Computed values

Compound  Space group  Functional  Energy of formation of a 5 nm nanocrystal based on surface slabs optimised with an ML potential instead of DFT [eV/atom]
Na<sub>2</sub>Cu(C<sub>3</sub>H<sub>2</sub>O<sub>3</sub>N<sub>3</sub>)<sub>4</sub>·6H<sub>2</sub>O  P-1  r2SCAN+rVV10, with faces that a learned potential relaxed and DFT didn't  -0.840
SbTe<sub>3</sub>  P4/mmm  r2SCAN+rVV10, with faces that a learned potential relaxed and DFT didn't  0.118
Cs2In7Sb  P4mm  r2SCAN+rVV10, with faces that a learned potential relaxed and DFT didn't  -0.149
SrGa2As2  P2/m  r2SCAN+rVV10, with faces that a learned potential relaxed and DFT didn't  -0.655